- MnFe5Sn2 intermetallic in Amm2: DFT-PBEsol density of states within about 0.4 eV of the Fermi level 0.779 states/eV per atom, spin polarisation near the Fermi level -7.56 %, largest spin moment on one atom 2.290 μB, energy of mixing from Mn3Sn and Fe3Sn in the P63/mmc structure -5.542 meV/atom
- scandium selenide (Sc5Se4) in I4/m, neutral Sc vacancy (VSc) (4-fold site), simulation box of 27 atoms: DFT-r2SCAN mean outward shift of the defect site's first shell of neighbours -0.015 Å, largest shift of a host atom 0.218 Å